At the LAK on r²SCAN geometries level, a Zn atom (bonded to 4 O at 1.93 to 2.06 Å) in amorphous indium zinc oxide with an atomic In:Zn ratio of 1:3 (defect-free quenched configuration #3) (remark: such values missed their lab check; a learned potential made the glass) shows a ⁶⁷Zn NQCC (C_Q) of -13.9 MHz.
According to transition-state theory on ωB97M-V//r²SCAN+rVV10, the etch step (*O)3SiF + HF(g) → (*O)2SiF2 + *OH (HF breaking the Si-O back bond, with a neighbouring group of the surface as the proton's relay) on a-SiO2 with 4.1 OH/nm² (initial bond lengths at one Si site: Si–F 1.59 Å, Si–O 1.60, 1.63, 1.63 Å, cell area 1.45 nm²) (remark: r2SCAN+rVV10 missed its lab check on barriers; one patch of a glass that a learned potential made; one site of one small amorphous model; the reference surface relaxed to a lower form; the surface is metastable, as it has a lower form) has a common logarithm of the reaction frequency per free site in s⁻¹ at 25 °C, gas supplied at 1 Torr of -17.0, a common logarithm of the reaction frequency per free site in s⁻¹ at 250 °C, gas supplied at 1 Torr of -9.0, a common logarithm of the reaction frequency per free site in s⁻¹ at 600 °C, gas supplied at 1 Torr of -4.7, a log10 k (k in s⁻¹) at 25 °C, starting from the adsorbed state of -16.1, a log10 k (k in s⁻¹) at 250 °C, starting from the adsorbed state of -4.0 and a log10 k (k in s⁻¹) at 600 °C, starting from the adsorbed state of 2.4.
At the rev-vdW-DF2 level, an ordered monolayer of the thiol C11H22S (R-SH → RS* + H*, R = undec-10-enyl, H* on a surface anion) on bare monoclinic WO3(001) (3.69 molecules per nm², 2 per cell) (remark: not checked against measurements; protons moved, so the layer isn't quite the equation's product) shows a SAM formation energy per molecule vs the unfunctionalized surface and gas-phase precursor (negative if exothermic) of -1.71 eV and an area-normalized reaction energy with respect to the uncoated substrate and the vapor (negative values favorable) of -6.3 eV/nm².
At the rev-vdW-DF2 level, the dissociation of adsorbed CH3CH(CH3)NC(CH3)NC(CH2)CH3 into adsorbed CH3CH(CH3)NC(CH3)NC(CH)CH3 and H on the Al/Ni-terminated NiAl(110) surface (remark: this method missed its lab check) shows an ETS − EIS, with the adsorbed reactant as initial state of 0.75 eV.
According to PBEsol on r²SCAN+rVV10 geometries, La-for-Zr substitution at the (010)-plane 180° ferroelectric domain wall in o-phase (Pca2_1) ZrO2 (defect of charge -1 at (0, 0, 0) in paraelectric parent coordinates, one per 54 Å² of wall, tetragonal pattern unreversed, polar layers unshifted, oxygen staying within its cation tetrahedron as the wall advances) (remark: not checked against measurements; the wall slides freely from some places; uncorrected for its images' field, which can attract the wall) has an Ea for the wall step through the defect, easier direction of 0.158 eV, a harder-direction activation barrier for a domain-wall step across the defect of 0.193 eV, an overall migration barrier of the domain wall past the defect in the easier direction of 0.341 eV and a highest overall energy barrier for domain-wall motion past the defect in the harder direction of 0.402 eV.
According to binary-encounter-Bethe (BEB) theory on Hartree-Fock orbitals with an ωB97M-V threshold, gaseous TaF5(NH3) (name: amminepentafluorotantalum) (remark: not checked against measurements; Hartree-Fock's electronic state may differ from DFT's) has a Maxwellian EII rate coefficient at kT_e = 2 eV of 1.7e-17 m³/s, a Maxwellian EII rate coefficient at kT_e = 3 eV of 3.1e-16 m³/s, a Maxwellian EII rate coefficient at kT_e = 5 eV of 4.2e-15 m³/s and a Maxwellian EII rate coefficient at kT_e = 10 eV of 3.8e-14 m³/s.
According to r²SCAN + Landauer transport, Al at the Σ3 (111)[1-10] symmetric tilt grain boundary in bcc Mo (occupying Mo lattice sites, 2.91 solutes per nm²) (remark: this method missed its lab check on pure metals' clean boundaries; may not be converged) has a solute-induced increase in specific grain boundary resistance of 0.135 fΩ m², an AR of 0.922 fΩ m², a mean reflection coefficient for electrons of 52.7 % and a Landauer conductance per unit cross-sectional area of 0.5717 ×10¹⁵ S/m².
At the r2SCAN level, wurtzite ZnO with Ca on 8.33% of the cation sites ((0001) film at -1% biaxial strain, one quasi-random Zn44Ca4O48 cell, single domain) (remark: the same calculation in r2SCAN+rVV10 missed its lab check) shows a d33,f along the film normal of 6.13 pm/V.
At the RPBE//rev-vdW-DF2 level, the reaction Mo((CH3)3CN)2(N(CH3)2)2* → Mo((CH3)3CN)(N(CH3)2)2* + (CH3)3CN* on Si-terminated Mo3Si(110) (remark: this method puts whole depositions too far uphill) shows a reaction energy E_rxn, non-interacting separate adsorbates of -1.03 eV.
According to r2SCAN, tantalum-on-silicon-site plus silicon monovacancy pair in hexagonal tantalum disilicide (TaSi2) [P6222, No. 180] (remark: this method missed its lab check on diffusion in compounds) has an effective formation energy at 300 °C and exact stoichiometry of 3.95 eV.
At the r2SCAN level, an O atom (bonded to 1 In, 1 Ga and 1 Zn; to 1 In, 1 Ga and 2 Zn without the defect; 3.20 Å from the defect) at an O vacancy holding one H (charge -1; as H on metal; the missing O was bonded to 1 In, 1 Ga and 2 Zn; nearest metals Zn at 1.6 Å, In at 2.0 Å, In at 2.2 Å, Zn at 2.3 Å and Ga at 3.0 Å) in amorphous phase of In-Ga-Zn-O with 4:2:3 cation stoichiometry (remark: such values missed their lab check; a learned potential made the glass; it may ionize in a larger cell; metals trap two of the electrons, and in HSE06 such forms are almost never as stable as charge +1) shows a ¹⁷O C_Q of 3.29 MHz and a quadrupolar asymmetry parameter ηQ of 0.57.
According to ωB97M-V//r²SCAN+rVV10, the reaction Al(dmae)3* + 3 H* (on O) → Al vacancy holding 3 H + Al(dmae)3(g) (dmae = 2-dimethylaminoethoxide) at a top Al atom (originally bonded to 3 O) on bare alpha-Al2O3(0001) (1.37 nm² surface cell) (remark: not checked against measurements; a state may be metastable; crowded by its periodic images) has an energy required for desorption of the etch product of 6.71 eV.
According to RPBE + Boltzmann transport with electron-phonon scattering, Heusler InAg2Li (remark: the same calculation in r2SCAN missed its lab check on Hall coefficients for a constant mean free path) has a low-field Hall coefficient R0 at T = 295 K of 0.585 ×10⁻¹⁰ m³/C and a μ_Hall (T = 295 K, e-ph scattering only) of 6.5 cm²/Vs.
At the PBEsol level, a single Si self-diffusion hop by the vacancy mechanism in orthorhombic palladium monosilicide (PdSi) [Pnma, No. 62] (migration path of 3.45 Å, initial-to-final site vector (0, -1, 0) in crystal coordinates) (remark: not checked against measurements; the jump passes through an intermediate minimum) shows a saddle-point energy relative to the initial state of 1.02 eV.
According to PBEsol, orthorhombic antipolar HfO2 (space group No. 61, Pbca) containing nickel on 6.25% of its cation sites and charge-balancing oxygen vacancies on 3.12% of its O sites (cell and ions relaxed to zero stress, single Hf30Ni2O62 SQS cell) (remark: not checked against measurements) has a shortest axis of the pseudocubic unit cell of 4.981 Å, a pseudocubic lattice parameter bpc, with apc ≤ bpc ≤ cpc of 5.061 Å and a longest pseudocubic lattice constant of 5.198 Å.
At the r²SCAN+rVV10 level, the reaction N-H* + HfCl4 → N-HfCl3* + HCl at a full inhibitor layer of butyltrihydroxysilane (bound by Si(nBu)(OH)3 + NH2* → SiC4H11O3* + NH3; 3.4 per nm²), less one molecule per cell, on amorphous Si3N4 surface with 4.3 NH2 nm⁻² and 4.3 NH nm⁻² (1.16 nm² supercell) (remark: not checked against measurements; its edge-sharing tetrahedra may be unusually reactive; one patch of a glass that a learned potential made; the reference layer relaxed to a lower form; the slab has a lower form) shows a ΔE_rxn (separated reactants → adsorbed products) of -0.02 eV.
At the r2SCAN level, cubic rhodium (Rh) [Fm-3m, No. 225] (fully relaxed (110)[001] shear deformation) (remark: run without spin, though a magnetic state lies lower at the highest stress; past the first instability in r2SCAN) shows a shear stress (true) at 31.5% applied shear strain of 30.9 GPa.
At the r²SCAN ΔSCF on r²SCAN+rVV10 geometries level, an F atom (bonded to N; one of 3 alike) of intact adsorbed NF3 on bare RuAl (110) substrate (adsorbed at an areal density of 1.00/nm²) (remark: not checked against measurements; at best metastable, as a reacted form is lower) shows a F 1s core-electron binding energy shift (ΔCEBE) relative to F bound to N in an isolated NF3 molecule once the adsorbate-free substrate's work function is added of -4.87 eV, an initial-state contribution to the F 1s core-level shift relative to F bonded to N in gas-phase NF3, with the work function of the adsorbate-free surface added of -0.40 eV and an electronic relaxation part of the work-function-corrected fluorine 1s XPS shift vs. F attached to N in NF3 vapour (Φ of the adsorbate-free surface added) of -4.47 eV.
At the r²SCAN+rVV10 level, a Cl atom (in Cl3Sn; bonded to Sn; one of 3 alike) of reacted SnCl4 (split into Cl3Sn (on Si) and Cl (on Si)) on Si(100)-(2×1), with one H on each dimer atom (coverage 0.85 per nm²) (remark: other products may be lower) shows a d_Cl-Sn of 2.34 Å and a height z (z = 0 at the top heavy atom of the adsorbate-free surface) of 3.1 Å.
At the RPBE//rev-vdW-DF2 level, Mo(NH2)Cl3* rearrangement to Mo(HCl)(NH)Cl2* over Mo/N-terminated β-Mo2N(001) shows an ETS − EIS, with the adsorbed reactant as initial state of 2.54 eV.
At the r²SCAN+rVV10 level, Ga-doped wurtzite Al0.67Sc0.33N with Ga on 8.33% of cation sites ((0001) film, +2% biaxial strain, one Al28Sc16Ga4N48 SQS, single-domain) (remark: not checked against measurements) shows a piezoelectric constant e33 of 3.22 C/m2, a piezoelectric constant e31 of -0.70 C/m2, a piezoelectric constant e15 of -0.12 C/m2 and a thin-film piezoelectric stress constant e31,f (clamped) of -3.19 C/m2.
At the RPBE//r²SCAN+rVV10 level, the ligand transfer O* + SOCl2 → O-SOCl* + Cl*, which hands Cl to a top Ga atom (originally bonded to 3 O) on bare β-Ga2O3(010) (1.37 nm² cell) (remark: not checked against measurements; a barrierless path may exist; the surface is metastable, as it has a lower form) shows an intrinsic barrier from the adsorbed state of 0.03 eV, an energy of the TS referenced to the separated reactants of -0.08 eV and a reverse activation energy of 1.38 eV.
At the LDA level, In-doped wurtzite AlN with In on 33.3% of cation sites ((0001) layer under equibiaxial strain of -3%, one Al32In16N48 special quasi-random cell, domain-wall-free polarity inversion through the h-BN-like layered structure) (remark: not checked against measurements) shows a polarization switching barrier of 688.4 meV per formula unit, an energy of the switched state relative to the initial state, with the dopant sites unchanged of -0.2 meV per formula unit and a spontaneous polarisation along c, taken as half the switched charge of 142.5 μC/cm2.
According to CCSD(T) with measured sublimation enthalpies, the deposition of solid Ir from IrH(PF3)4 vapor and 9/2 equiv of O3 gas with release of 4 POF3, 9/2 O2 and 1/2 H2O as gases has a ΔrH(298 K) of -17.90 eV.